Compound & Space group & Case & Theory & Ionization energy [eV] \\
\hline
In2AlP3 & I-4m2 & (116) surface, ending in In2AlP3 over In2AlP3, from the bulk band edges & HSE & 5.71 \\
tetragonal SrCrF$_{4}$ & No. 140 & (101) slab, top layer F, then Cr, from the bulk band edges & HSE & 6.08 \\